## C14 Laves phase ZrRu₂
PBE results
bulk modulus K: 219 GPa

## strontium mercury oxide (SrHgO₂) [R-3m, #166]
PBE results
net spin moment: 0.00 Bohr magnetons per atom

## BaBe₂(PO₄)₂ [P-3, #147]
r2SCAN results
theoretical band gap: 6.15 eV

## intermetallic Lu₅CuPb₃ [P6₃/mcm, #193]
r2SCAN results
mean atomic volume: 25.0 Å³/atom